Simulation summary

the reactant complex of the gas-phase ligand exchange MoO2(acac)2 + Al(CH3)3 → MoO2(acac)(CH3) + Al(acac)(CH3)2 (singlet; acac: acetylacetonate) was studied in ωB97X-V, where its r(O–Al) for the extra bond linking the two reactants equals 1.97 Å, its order of the additional oxygen-aluminum bond between the two reacting species from Mayer analysis equals 0.42 and its Hirshfeld charge of the first reactant fragment equals 0.34 e.